{"formula": "low-density a-InGaZnO4 model with ρ = 4.75 g·cm⁻³", "case": "O atom (bonded to 2 In and 1 Zn; 3.27 Å from the defect) at interstitial H (charge +1; as a hydroxyl; nearest metals Ga at 2.4 Å, In at 2.7 Å, Zn at 2.9 Å, In at 2.9 Å and Zn at 3.2 Å)", "xc": "HSE06 on r2SCAN geometries", "remark": "such values missed their lab check; a learned potential made the glass; the sign means little, as η is near 1", "nuclear quadrupole coupling constant C_Q of ¹⁷O [MHz]": -5.30}